{"formula": "GaN(10-10), with one NH2 on each top Ga and one H on each top N, after replacing 1.0 NH2 per nm² by Cl", "case": "0.99 nm² cell", "xc": "r2SCAN+rVV10", "mean Bader charge (added Cl bonded to 1 Ga) [e]": -0.67, "mean Cl-Ga bond length (added Cl bonded to 1 Ga) [Å]": 2.226}
{"formula": "hydroxylated m-ZrO2(001) (7.5 bridging OH nm⁻²) after exchange of 1.9 OH nm⁻² for Cl", "case": "surface area of 1.07 nm² per cell", "xc": "r2SCAN+rVV10", "mean Bader charge (added Cl bonded to 2 Zr) [e]": -0.69, "mean Cl-Zr bond length (added Cl bonded to 2 Zr) [Å]": 2.656}
{"formula": "4H-SiC(11-20) with 3.7 Br per nm² adsorbed onto the initially bare surface", "case": "surface area of 1.07 nm² per cell", "xc": "r2SCAN+rVV10", "mean Bader charge (added Br bonded to 1 Si) [e]": -0.71, "mean Br-Si bond length (added Br bonded to 1 Si) [Å]": 2.233}